Within N12, tetragonal Al2GaZnMg (I4mm) is found to have an average DOS within approximately ±0.4 eV of the Fermi level of 0.238 states/eV per atom.